DFT results

Task: estimate the r²SCAN+rVV10 result for RuO4 adsorbed on a full inhibitor layer of methanesulfonic acid (bound by MeSO3H → CH3SO3* + ½ H2; 5.4 per nm²), less one molecule per cell, on clean Cu(111) (1.48 nm² cell) (remark: the inhibitors move aside, over an unknown barrier; the reference layer relaxed to a lower form).
Answer: closest O···Cu contact, O of the molecule to Cu of the surface 2.00 Å, z-position of the precursor Ru relative to the top heavy atom of the undisturbed layer -1.0 Å and Bader charge of the adsorbate -1.01 e